Calculated properties

* WP (space group P-6m2), +3% biaxial strain in the (0001) plane, other dimensions held: WC density of states within about 0.2 eV of the Fermi energy 0.453 states/eV per atom, average vF 5.961 10⁵ m/s, strain energy 38.30 meV/atom, mean in-plane stress (negative in compression) 13.83 GPa